Computed values

## the gas-phase dissociative electron attachment e⁻ + InMe → In + CH3⁻
CCSD(T)//ωB97X-D3(BJ) results
remark: not checked against measurements
minimum energy thermochemically required for the reaction at 0 K: 2.14 eV

## Os on Zr(0001) in pseudomorphic registry
r2SCAN+rVV10 results
equibiaxial mismatch strain ε_xx = ε_yy relative to the film's own hcp (0001) (tensile > 0): 18.4 %

## the gas-phase reaction ZnClI → ZnI + Cl
a collision-limit estimate on ωB97M-V//PBE0-D3(BJ) results
remark: not checked against measurements
log10 k_∞ (s⁻¹), upper bound, 200 °C: -29.9
log10 k_∞ (s⁻¹), upper bound, 300 °C: -21.8
log10 k_∞ (s⁻¹), upper bound, 400 °C: -16.0

## α-cristobalite SiO2(101) with 4.9 single silanols per nm², reaction O-SiH(NMe2)2* + NH3 → O-SiH(NH2)(NMe2)* + HNMe2 (co-reactant's ligand exchange; following O-H* + SiH(NMe2)3 → O-SiH(NMe2)2* + HNMe2; the grafted Si is bonded to one O of the surface), 1.63 nm² cell
RPBE//r2SCAN+rVV10 results
remark: r2SCAN+rVV10 missed its lab check on barriers; a higher saddle may lie on the way; the saddle covers only a later part of the step; the saddle may be that of another motion
E_a (relative to the adsorbed state): 0.47 eV
energy of the transition state above the separated reactants: 0.14 eV
reverse barrier from the adsorbed products: 0.52 eV
energetic span of the reaction path, desorption included (largest rise from any state to a later one): 0.91 eV

## amorphous gallium zinc oxide with an atomic Ga:Zn ratio of 5:1, O atom (bonded to 3 Ga; 3.91 Å from the defect) at interstitial H (charge +1; as a hydroxyl; nearest metals Ga at 2.4 Å, Zn at 2.4 Å, Ga at 2.6 Å, Ga at 3.1 Å and Ga at 3.2 Å)
r²SCAN results
remark: not checked against measurements; a learned potential made the glass; without the cell's charged background, about 0.2 eV higher per unit of positive charge; with the core hole its sign may differ
initial-state O 1s binding energy relative to the average for oxygen in the defect-free film: 0.70 eV
initial-state contribution to the O 1s binding energy shift, referenced to the same atom with no defect present: 0.28 eV

## Ni2Ga3 (space group P-3m1, no. 164), single-crystalline, (11-20) top surface, I ∥ [0001], specularity parameter p = 0 at all surfaces
r2SCAN + a Boltzmann size-effect model results
remark: not checked against measurements; its bulk resistivity comes from a calculation that missed its lab check
film resistivity ρ at t = 5 nm, T = 295 K: 19.7 micro-ohm cm
film resistivity ρ at t = 10 nm, T = 295 K: 15.2 micro-ohm cm
film resistivity ρ at t = 20 nm, T = 295 K: 12.4 micro-ohm cm

## pristine Ru(0001), B atom (bonded to 3 H, and to 3 Ru of the surface) of intact adsorbed BH3, surface concentration Γ = 0.99 nm⁻²
PBEsol ΔSCF on r2SCAN+rVV10 geometries results
remark: not checked against measurements
ΔE_B(B 1s) relative to B bound to 3 H in BH3(g), with the adsorbate-free work function φ added to the Fermi-referenced E_B: -4.00 eV

## amorphous indium zinc oxide with an atomic In:Zn ratio of 2:1, In atom (neighbours O at 2.12, 2.15, 2.16, 2.18 and 2.25 Å; H at 2.12 Å; nearest metal In at 3.19 Å; 2.12 Å from the defect) at interstitial H (charge 0; as H on metal; nearest metals Zn at 1.7 Å, In at 2.1 Å, Zn at 3.0 Å, Zn at 3.3 Å and In at 3.4 Å)
LAK on r2SCAN geometries results
remark: a learned potential made the glass; the structure isn't a minimum in HSE06; this form is never the stable one in HSE06
s-channel spin population in the atom's projector augmented-wave sphere: -0.008 electrons
α minus β p-electron population in the atom's PAW sphere: 0.003 electrons
spin-up minus spin-down d occupation in the atom's PAW sphere: 0.014 electrons

## the Σ3 (552)/(112)[1-10] asymmetric tilt grain boundary in fcc Ir
GGA-PBEsol results
remark: the same calculation in r2SCAN missed its lab check
interfacial energy of the grain boundary: 0.813 J m⁻²

## gaseous SnClBr2⁻, singlet, anion of: dibromochlorotin
ωB97X-D3(BJ) results
zero-point vibrational energy: 0.060 eV

## hydroxylated MgO(111), 13.1 bridging OH/nm², reaction OH* + aniline → NHPh* + H2O (surface group's replacement), 0.91 nm² slab cell
r2SCAN+rVV10 results
transition-state interatomic distance of the H–O bond made in the reaction: 1.06 Å
transition-state interatomic distance of the Mg–N bond made in the reaction: 2.15 Å
d(N–H) at the TS (bond cleaved): 1.56 Å
length of the shortest of 3 scissile Mg–O bonds in the TS geometry: 2.06 Å
TS bond length r(Mg–O), longest of 3 bonds broken in the reaction: 2.34 Å
lower bound on the size of the imaginary frequency along the reaction coordinate at the TS: 119 cm^-1

## tetragonal P42/nmc ZrO2 co-doped with Ga on 3.12% of cation sites and F on 1.56% of anion sites, σ = 0, single SQS configuration, Zr31GaO63F
r2SCAN+rVV10 results
mass density: 6.064 g/cm³
effective polar phonon frequency: 206 cm^-1

## Pt(CH3)2(cod) adsorbed on Si-terminated PtSi(011) (axes b < a < c), cod: 1,5-cyclooctadiene
optB88-vdW//rev-vdW-DF2 results
remark: the same calculation in rev-vdW-DF2 missed its lab check on binding energies
ΔG_ads (harmonic approximation, 200 °C, 10 Pa): -0.68 eV
ΔG_ads (harmonic approximation, 300 °C, 10 Pa): -0.38 eV
ΔG_ads (harmonic approximation, 400 °C, 10 Pa): -0.09 eV

## cobalt atom replacing molybdenum in a free-standing 2H-MoSe2 monolayer
HSE results
remark: such values missed their lab check
E(0/-1) - E_VBM: 1.17 eV
E_CBM - E(0/-1): 0.81 eV
CTL (0/-1) w.r.t. vacuum: -4.55 eV

## monoclinic HfO2 (space group P21/c), C on O's site next to Sr on Hf's site, charge +2, at a 3-fold site of O, C1 symmetry, local vibrational mode: the 3rd highest of 3, mostly of atoms other than the defect's C
RPBE at r2SCAN's lattice results
remark: its lab check passed, but had no case like this; may lie within the host's longitudinal optical band
harmonic vibrational wavenumber: 833 cm^-1

## α-Al2O3, Si_Al defect, charge -1, defect conc. 1E20 cm-3, w/o free-carrier scattering
r2SCAN + T-matrix and Boltzmann transport results
remark: this method missed its lab check on dopants that give free carriers; the defect's scattering is probably a little low
in-plane (⊥ c) lattice thermal conductivity at 300 K: 28.4 W m⁻¹ K⁻¹
κ_L ∥ c at 300 K: 28.5 W m⁻¹ K⁻¹

## thermal ALD of IrAl on Al/Ir-terminated IrAl(110) from Ir(acac)(CO)2, then AlCl3, then H2, doses: 10 Pa for 2 s then 100 Pa for 10 s then 100 Pa for 10 s, with 5 s purges, acac: acetylacetonate
a mean-field microkinetic model on r2SCAN+rVV10//rev-vdW-DF2 (worse than guessing on published processes) results
remark: this model missed its lab check; growth from the precursor alone may be false; the model has no sink for the precursor's carbon, so any that stays limits growth; self-limited growth, off the film's composition
net Al atom uptake per ALD cycle at 300 °C: 0.17 atoms/nm²
net Ir atom uptake per ALD cycle at 300 °C: 2.1 atoms/nm²

## 4H-SiC (space group P63mc), S on Si's site, in its lowest form at each charge
HSE results
remark: not checked against measurements
relaxation volume ΔV_rel of the +2 charge state, Fermi energy at the valence band edge: -3.4 Å³
relaxation volume in charge state +2 with the Fermi level at the conduction band minimum: -2.6 Å³
slope of defect formation energy vs. (001) biaxial tensile strain, charge state +2, Fermi level at VBM: 17 meV/%
rate of change of formation energy with axial tensile strain, stress applied along [100] only, charge +2, electron chemical potential at the valence band maximum: 7 meV/%

## bare NiAl(110), W atom (bonded to 5 Cl, and to Ni of the surface) of intact adsorbed WCl5, coverage 1.08 per nm²
PBEsol ΔSCF on r2SCAN+rVV10 geometries results
remark: its lab check passed, but had no case like this; its calibration, in a metal, may not carry over; about the mean of a spin-split line; less sure for a transition metal in a compound
W 4f7/2 core-level binding energy relative to E_F (calibrated against one experimental peak): 31.96 eV

## zinc-blende GaP, V_P-V_Ga complex, charge state +2, S = 1, approximately Cs symmetry
r2SCAN on HSE06 geometries results
spin population summed over all Ga atoms: 0.18 electrons
spin population summed over all P atoms: 1.82 electrons

## a-InGaZnO4 obtained at a quenching rate of 3 K ps⁻¹, Ga atom (bonded to 5 O; 3.55 Å from the defect) at interstitial H (charge -1; as H on metal; nearest metals In at 1.8 Å, Zn at 1.9 Å, Zn at 2.1 Å, Zn at 2.3 Å and In at 3.2 Å)
HSE06 on r2SCAN geometries results
remark: such values missed their lab check; a learned potential made the glass; usually not the lowest form at this charge; includes a lasting rearrangement of the glass
C_Q (e²qQ/h) of ⁷¹Ga: 13.0 MHz

## interstitial nitrogen at the (210)[001] Σ5 symmetric tilt grain boundary of fluorite NiSi2, Γ = 1/1.30 atoms/nm²
r²SCAN results
remark: not checked against measurements; the cut leaves faces that lie above the crystal's plain ones
effect of solute on work of separation, per solute atom, Rice-Wang (positive = cohesion-enhancing, negative = embrittling), ground-state solute site on either fracture surface: -0.06 eV
change in work of separation per area, solute in the most favourable surface site on either side of the fracture: -0.01 J m⁻²
segregation energy at the free surface for the solute in its preferred site on either fracture surface, zero at an interstitial site in bulk NiSi2 (negative = segregates): -2.76 eV

## dissociation of SiH3N(C(CH3)(NCH3))(CH3)* into Me-amd* and SiH3* on the Si-terminated (011) surface of MnP-type RhSi (axes b < a < c), Me-amd: N,N'-dimethylacetamidinate
harmonic transition-state theory on r2SCAN+rVV10//rev-vdW-DF2 results
remark: the same calculation in rev-vdW-DF2 missed its lab check on barriers; a lower path, on which other bonds change too, may exist; it probably has a faster way to split; only an estimate, as no saddle converged
base-10 logarithm of the forward reaction rate constant in s⁻¹ at 200 °C: 6.7
base-10 logarithm of the forward reaction rate constant in s⁻¹ at 300 °C: 7.7
base-10 logarithm of the forward reaction rate constant in s⁻¹ at 400 °C: 8.5
log10 of the reverse rate constant in s⁻¹ at 300 °C, per site at unit coverages: -2.6
log₁₀ of the surface reaction probability per collision from the gas phase at 300 °C: 0.0

## bare (010) β-Ga2O3, C atom (in C3H9Si; bonded to 3 H and Si; one of 3 alike) of the adsorbed product of the step SiMe3(NMe2) → SiMe3* + NMe2*, surface concentration Γ = 0.73 nm⁻²
PBEsol ΔSCF on r2SCAN+rVV10 geometries results
remark: its lab check passed, but had no case like this; the surface is metastable, as it has a lower form; the product may have lower forms
C 1s binding energy (referenced to the vacuum level of the adsorbate-free surface, calibrated to one measured line): 289.92 eV

## W (space group Im-3m, no. 229), unsupported (110) film with a thickness of 0.45 nm, made, 2-monolayer film, J ∥ [1-1-1], 300 K
PBEsol on rescaled r2SCAN geometries results
remark: not checked against measurements
G_ball/W (ΔE_F = -0.2 eV): 8.36 G₀/nm
G_ball/W (ΔE_F = -0.1 eV): 8.83 G₀/nm
G_ball/W (ΔE_F = +0.1 eV): 9.40 G₀/nm
G_ball/W (ΔE_F = +0.2 eV): 8.95 G₀/nm

## oxygen vacancy in amorphous In–Ga–Zn–O (In:Ga:Zn = 4:1:1), sample #5, 174 atoms
HISS + transition-state theory with r2SCAN prefactors results
remark: a learned potential made the glass; not checked against measurements; a lower path may be missing
activation energy E_a for diffusion of the defect with charge +2 between 100 and 400 °C: 1.72 eV
log10 of the Arrhenius prefactor of the diffusivity in cm²/s for charge +2 between 100 and 400 °C: -0.7

## gas-phase reaction [LaPh3]2 → 2 LaPh3
a collision-limit estimate on ωB97M(2)//PBE0-D3(BJ) results
remark: not checked against measurements
log10 k_∞ (s⁻¹), upper bound, 200 °C: -10.4
log10 k_∞ (s⁻¹), upper bound, 300 °C: -4.6
log10 k_∞ (s⁻¹), upper bound, 400 °C: -0.6

## amorphous In-Ga-Zn oxide (In:Ga:Zn = 2:3:1), O atom (bonded to 1 In, 1 Ga and 2 Zn at 1.88 to 2.20 Å), defect-free, quenched sample 2
HSE06 on r2SCAN geometries results
remark: such values missed their lab check; a learned potential made the glass
¹⁷O NMR quadrupolar coupling parameter C_Q: -3.88 MHz

## O-vacancy defect near the interface of an amorphous Al2O3 film on amorphous InGa3Zn2O8, interface 1, depth 3.0 Å into a-Al2O3, first shell of 3 Al, Fermi energy at the a-InGa3Zn2O8 VBM, molecular O2 as reference
HSE results
remark: one site in one model; not checked against measurements
ΔE_f, charge state +1: 3.06 eV
ΔE_f, charge state 0: 5.75 eV

## gas-phase ion-pair dissociation e⁻ + CF2BrI → CFBrI⁺ + F⁻ + e⁻
r2SCAN-D4//ωB97X-D3(BJ) results
remark: not checked against measurements
minimum energy thermochemically required for the reaction at 0 K: 9.21 eV

## α-GaN, P_N defect, total spin moment of 1 μB in the +1 charge state and 0 μB in the 0 charge state
DD-r2SCAN + one-dimensional multiphonon theory with HSE06 coupling results
remark: from an extrapolated curve; near or past the s-wave limit, so it only shows fast capture; such values missed their lab check badly, and real capture can be far faster
direct multiphonon hole capture cross-section at 300 K, charge state 0: 1e-13 cm²

## bare Mo(110) surface, reaction MoCp2H2 → C10H11Mo* + H* (by C-H scission; MoCp2H2 = bis(cyclopentadienyl)dihydridomolybdenum), 1.12 nm² periodic slab, gas held at 10 Pa
transition-state theory on r2SCAN+rVV10 results
remark: this method missed its lab check on sticking probabilities; assumes that the H is carried off; the adsorbed molecule has a nearly broken bond; with estimated vibrations
log10 of the net rate per site in s⁻¹ at 150 °C, ignoring competing reactions: 4.2
log10 of the net rate per site in s⁻¹ at 250 °C, ignoring competing reactions: 4.2
log10 of the net rate per site in s⁻¹ at 350 °C, ignoring competing reactions: 4.1
log10 of the net rate per site in s⁻¹ at 450 °C, ignoring competing reactions: 4.1